Calculated properties

hybrid DFT (HSE06) predicts that the (100) surface of La4Sn2O (space group I4/mmm) (9.6 Å film) has a computed VBM–CBM gap of 0.0 eV.

DFT (r2SCAN) predicts that the neutral Cu_Zr defect in ZrCuSn (space group P31m) (27-atom simulation cell, with respect to the elemental phases) has a formation energy of 1.5 eV.

mBEEF gives PbTi2O5 (space group Pmmn) a computed smallest direct gap of 3.199 eV.

DFT (r2SCAN) gives the Ga_In defect in ScInMn2O6 (space group R3) (site fraction 1/4) an a-axis length of 5.203 Å, a cell parameter along the c axis of 13.93 Å, an avg. dopant–NN distance (6 neighbors) of 2.059 Å and a ΔV_atom/V_atom of -1.512 %.